Simulation summary

At the DD-PBE0 on HSE06 geometries level, Mg on Al's site next to Mg on Al's site in wurtzite AlN (P63mc) (charge +1, spin 3/2, about C1 symmetry, nucleus: Al with 4 N at 1.86 to 1.91 Å, 3.74 Å from the atom with the most spin) (remark: the isotropic part lacks core polarization) shows an a_iso(²⁷Al) of -10.6 MHz and a ²⁷Al anisotropic hyperfine constant b (A∥ = a + 2b) of 0.63 MHz.